Calculated properties

Compound  System  Functional  Remark  Result
(2×1) Si(100) with H on every dimer atom, one each  etch step H2O2(g) → H2O (near the surface, with no covalent bond to it) + O (on its neighbour Si and the site's own Si), with the surface's Si-Si (the named bond) parted (the first reaction of H2O2 near the Si-Si back bond of (*Si)SiF3; once the site has reacted with 2 HF), 1.18 nm² surface cell  transition-state theory on r2SCAN+rVV10  this method missed its lab check on barriers; another bond may react more easily  log10 of the pseudo-first-order rate constant in s⁻¹ per free site, from the gas at 1 Torr and 25 °C -1.6; log10 of the pseudo-first-order rate constant in s⁻¹ per free site, from the gas at 1 Torr and 250 °C -0.2; log10 of the pseudo-first-order rate constant in s⁻¹ per free site, from the gas at 1 Torr and 600 °C 0.7; common logarithm of the elementary-step rate constant in s⁻¹ at 25 °C, referenced to the adsorbed state 3.4; common logarithm of the elementary-step rate constant in s⁻¹ at 250 °C, referenced to the adsorbed state 6.9; common logarithm of the elementary-step rate constant in s⁻¹ at 600 °C, referenced to the adsorbed state 8.8
SiO2(101) (α-cristobalite) with 4.9 F nm⁻²  etch step (*O)SiF3 + H(g) → *O• + SiHF3(g) (H• breaking the last Si-O back bond, from the Si side; once the site has reacted with 2 HF), 1.63 nm² surface cell  transition-state theory on HSE06-D3(BJ)//r2SCAN+rVV10 with a ωB97M-V cluster correction  r2SCAN+rVV10 missed its lab check on barriers; semilocal DFT tends to lower or remove radicals' barriers  log10 of the pseudo-first-order rate constant in s⁻¹ per free site, from the gas at 1 Torr and 25 °C -39.0; log10 of the pseudo-first-order rate constant in s⁻¹ per free site, from the gas at 1 Torr and 250 °C -20.1; log10 of the pseudo-first-order rate constant in s⁻¹ per free site, from the gas at 1 Torr and 600 °C -10.2